Simulation summary

| formula | case | method | computed band gap [eV] |
|---|---|---|---|
| AlI3 | sheet, +3% biaxial strain in its plane | DFT-PBE | 2.50 |